r2SCAN + spin-orbit coupling gives K(H3PO4)(H2PO4) (P21/c) a SOC-corrected r2SCAN band gap of 6.38 eV.
r2SCAN+rVV10 shifted to the HSE06 gap predicts that Ac4N2Te2S (C2/m) has a long-wavelength index of refraction of 2.62, an ε∞ of 6.85, an index of refraction n for 589 nm light of 2.96, a long-wavelength refractive-index anisotropy of 0.068, a birefringence at a wavelength of 589 nm of 0.238 and an absorption threshold for vertical transitions at α = 1 μm⁻¹ of 2.02 eV.
r2SCAN predicts that Sr4AuN (I41/a) has an absorption cross section per unit volume of a small sphere in water from 400 to 700 nm of 35 μm²/μm³ and an absorption cross section per unit volume of a small sphere in water from 700 to 1350 nm of 15 μm²/μm³.
r2SCAN gives tetragonal Fr₂CuF₆ (I4/mmm, No. 139) a hull distance of 0.0 meV atom⁻¹, a crystal density of 5.44 g/cm3 and a formation energy E_f calculated with spin–orbit coupling (SOC) of -2.181 eV/atom.
r2SCAN gives orthorhombic TiW₅Cr₆ (Immm, No. 71) an elastic stiffness C44 of 96.0 GPa, an elastic stiffness C55 of 169 GPa and an elastic stiffness C66 of 94.2 GPa.
r2SCAN predicts that orthorhombic Pt₂Cu₅Ge (Pbam, No. 55) has an E_form of -0.2 eV/atom.
r2SCAN gives tetragonal Zr₄VRu₅ (P4/mmm, No. 123) a vanadium electric field gradient (Vzz) of -4.85 ×10²¹ V/m², a η of the EFG at V of 0.09, a magnitude of CQ(V) of 6.10 MHz and a highest ν_NQR(V) of 1.31 MHz.
r2SCAN+rVV10 gives orthorhombic KEuPSe₄ (Pnma, No. 62) an electron effective mass along the b axis of 0.42 m_e and an effective electron mass in the c direction of 1.1 m_e.
r2SCAN + spin-orbit coupling predicts that monoclinic ordered Na₁.₅Li₀.₅HfO₃ (C2/m, No. 12) has a spin splitting of the valence band of 0.00 meV, a VB spin-splitting coefficient α of 0.00 eV Å, a spin splitting ΔCB of 0.00 meV and a spin-splitting strength α in the conduction band of 0.00 eV Å.
r2SCAN gives LiMnH3 (Pmmn) a Mn local moment of 2.50 Bohr magnetons.
r2SCAN predicts that Hf4ZnC2 (Cmcm) has a plasma frequency of 3.36 eV, a root-mean-square Fermi velocity of 4.22 ×10⁵ m/s, an interconnect figure of merit ρλ of 19.3 ×10⁻¹⁶ Ω m², a lowest Drude plasma frequency of 2.28 eV, a highest plasma frequency ωp in any direction of 4.62 eV and a product of bulk resistivity and mean free path (ρ0λ) along the optimal axis of 10.7 ×10⁻¹⁶ Ω m².
r2SCAN gives ZrIrIn2 (Cmcm) an ε′(633 nm) of -2.5 and an absorptive part ε2 of the complex permittivity for 633 nm light of 27.
r2SCAN+U predicts that orthorhombic Cs₂SrPu₂O₇ (Aem2, No. 39) has a Pu–O nearest-neighbor distance of 1.97 Å, a Sr–O nearest-neighbor distance of 2.64 Å and a Cs–O nearest-neighbor distance of 2.97 Å.
r2SCAN+U predicts that monoclinic TlUGeO₅ (C2/c, No. 15) has a cell volume per atom of 16 Å³ per atom.
r2SCAN + spin-orbit coupling gives triclinic C₂₀H₁₈N₈NiS₄ (P1̄, No. 2) a SOC-corrected r2SCAN band gap of 1.19 eV.
r2SCAN gives monoclinic NdRuSi₂ (P2₁/m, No. 11) a ⟨q_Bader⟩(Nd) of 1.51 e, a ⟨q_Bader⟩(Ru) of -1.26 e and a ⟨q_Bader⟩(Si) of -0.13 e.
r2SCAN predicts that monoclinic Cu₃Te₄ (C2/m, No. 12) has an ε′(633 nm) of -16 and an absorptive part ε2 of the complex permittivity for 633 nm light of 7.8.
r2SCAN+U+rVV10 gives monoclinic C₅H₆MnN₂O₆ (P2₁/c, No. 14) a Mn 3d orbital occupancy per atom of 5.2, a DOS-weighted average of E − E_VBM over occupied Mn 3d states of -2.08 eV, a C 2p orbital occupancy per atom of 2.2, a DOS-weighted average of E − E_VBM over occupied C 2p states of -5.81 eV, an O 2p orbital occupancy per atom of 4.8 and a DOS-weighted average of E − E_VBM over occupied O 2p states of -4.30 eV.
HSE06 predicts that rhombohedral KLi₂BiCl₆ (R3̄, No. 148) has a calculated direct band gap of 4.84 eV, a calculated fundamental gap including spin–orbit effects of 3.89 eV and a calculated minimum direct band gap with spin-orbit coupling of 3.92 eV.
r2SCAN gives tetragonal CaNiCuGa₂ (I4̄m2, No. 119) a Ni 3d orbital occupancy per atom of 8.9, a DOS-weighted average of E − EF over occupied Ni 3d states of -1.74 eV, a Cu 3d orbital occupancy per atom of 9.7, a DOS-weighted average of E − EF over occupied Cu 3d states of -3.45 eV, a Ga 4s orbital occupancy per atom of 1.4 and a DOS-weighted average of E − EF over occupied Ga 4s states of -6.61 eV.
r2SCAN predicts that tetragonal Ba₂Ag₇Zn (P4̄m2, No. 115) has a barium electric field gradient (Vzz) of -0.32 ×10²¹ V/m², a η of the EFG at Ba of 0.14, a magnitude of CQ(Ba) of 1.85 MHz, a highest ν_NQR(Ba) of 0.927 MHz, a zinc electric field gradient (Vzz) of 3.11 ×10²¹ V/m² and a η of the EFG at Zn of 0.00.
r2SCAN predicts that orthorhombic HfCrB₂ (Amm2, No. 38) has a ⟨q_Bader⟩(Hf) of 1.54 e, a ⟨q_Bader⟩(Cr) of 0.52 e and a ⟨q_Bader⟩(B) of -1.03 e.
r2SCAN predicts that ScAgZnIn (F-43m) has an imaginary dielectric function ε2 (interband only) at 3 eV of 14 and an imaginary dielectric function ε2 (interband only) at 5 eV of 8.4.
r2SCAN+rVV10 gives monoclinic K₂ScCrSe₄ (P2/m, No. 10) a scandium electric field gradient (Vzz) of 0.70 ×10²¹ V/m², a η of the EFG at Sc of 0.96, a magnitude of CQ(Sc) of 3.70 MHz, a highest ν_NQR(Sc) of 0.715 MHz, a chromium electric field gradient (Vzz) of 0.57 ×10²¹ V/m² and a η of the EFG at Cr of 0.20.
r2SCAN gives tetragonal HfRu₂Zn (P4/mmm, No. 123) a K0 of 205 GPa.
r2SCAN predicts that orthorhombic Ni₆ZnB₃ (Cmc2₁, No. 36) has a bare conduction-electron plasma energy Ep of 2.64 eV, a smallest principal value of unscreened ħω_p of 1.96 eV, an energy of the lowest plasmon mode of 14.83 eV, a localized surface plasmon resonance quality factor −ε1/ε2 at 633 nm of 0.18, an αs (opaque sample) of 42 % and a visible transmittance T_vis at a film thickness of 10 nm of 30 %.
r2SCAN gives orthorhombic Sr₆Al₂Bi (Immm, No. 71) a total spin magnetization with SOC of 1.10 μB per formula unit.
r2SCAN predicts that orthorhombic Cu₂AgAu₈ (Cmmm, No. 65) has a first-neighbor distance r(Cu–Cu) of 2.44 Å, a Cu–Au nearest-neighbor distance of 2.54 Å, a first-neighbor distance r(Au–Au) of 2.73 Å and an Ag–Au nearest-neighbor distance of 2.77 Å.
r2SCAN+U predicts that Ca3Fe2W2O12 (R3m) has a W–O nearest-neighbor distance of 1.84 Å, a Fe–O nearest-neighbor distance of 1.91 Å and a Ca–O nearest-neighbor distance of 2.45 Å.
r2SCAN+rVV10 predicts that orthorhombic CaAg₂GeSe₄ (Pmn2₁, No. 31) has an electron effective mass of 0.21 m_e.
r2SCAN predicts that cubic NiInSb (F4̄3m, No. 216) has an imaginary dielectric function ε2 (interband only) at 0.5 eV of 1.7, an imaginary dielectric function ε2 (interband only) at 0.75 eV of 12, an imaginary dielectric function ε2 (interband only) at 1 eV of 20, an imaginary dielectric function ε2 (interband only) at 1.25 eV of 21, an imaginary dielectric function ε2 (interband only) at 1.5 eV of 20 and an imaginary dielectric function ε2 (interband only) at 2 eV of 45.
r2SCAN gives HfPdZn (Cmcm) a modulus of rigidity (G) of 53.4 GPa, a Young's modulus E of 143 GPa, a Poisson's ratio of 0.34, a crystal density of 11.5 g/cm3, a bulk modulus (K) of 152 GPa and a universal anisotropy index (5G_V/GR + KV/KR − 6) of 0.68.